compound	case	method	remark	result
Br⁻/BBr₃(py) DEA channel (gas phase, BBr₂(py) as the neutral fragment)	py: pyridine	ωB97M-V//ωB97X-D3(BJ)	not checked against measurements	thermochemical threshold energy at 0 K -0.29 eV
gaseous GaMe2(NEt2)	name: (diethylamido)dimethylgallium	PBE0-D3(BJ)//ωB97X-D3(BJ)	not checked against measurements; the ion is at best metastable	adiabatic electron affinity -0.18 eV; anion vertical detachment energy 0.60 eV
bare (0001)-oriented ruthenium surface	surface Ru atom (bonded to 9 Ru, and to Al of the adsorbate; level with the adsorbate-free surface's top heavy atom; one of 2 alike) beside reacted AlMe2(OiPr) (split into C4H10AlO (on Ru) and CH3 (on Ru)), surface concentration Γ = 0.99 nm⁻²	r2SCAN on r2SCAN+rVV10 geometries	other products may be lower	Bader charge of Ru (ground state) -0.45 e; Bader charge of Ru (with the core hole, counting its charge) -0.66 e
the reaction Al(N(CH3)2)(Me-amd)* → Al(N(CH3)2)* + Me-amd* on Al/Sc-terminated Al3Sc(111)	Me-amd: N,N'-dimethylacetamidinate	rev-vdW-DF2	this method missed its lab check; DFT didn't follow the whole path	activation barrier from the adsorbed reactant 0.95 eV